Computed values

According to GGA-PBEsol, ordered PtGe0.25Si0.75 in No. 4 has a formation energy of -0.68 eV atom⁻¹. At the GGA-PBEsol level, GaAlAsSb in Pmm2 shows a bulk modulus K of 60 GPa. According to PET-OMat-S (machine-learned potential), GaSc2BBi4 in P3m1 has an atomic volume of 31.9 Å³/atom. At the GGA-PBEsol level, WSiC2 in No. 156 (ordering with P3m1 symmetry, 12% of pairs unlike) shows a ρ of 8.550 g/cm³, an average distance from each atom to its closest neighbor of 1.942 Å, an a-axis length of 3.095 Å and a unit cell dimension c of 22.09 Å.